Computed values

Compound; System; Functional; Remark; C-H distance in the transition state (breaking bond) [Å]; Magnitude of the transition state's imaginary frequency (rigid slab) [cm-1]; Net Bader charge on the adsorbate in the transition state [e]; Zero-point correction to the forward barrier [eV]
surface reaction CHC_ads → C2_ads + H_ads on Ru(0001) with 11.8 × 10¹⁴ cm⁻² of preadsorbed F; 1.02 nm² surface supercell; rev-vdW-DF2; the layer rearranges into a higher form than its reference, and a lower one may exist; 1.61; 987; -0.61; -0.13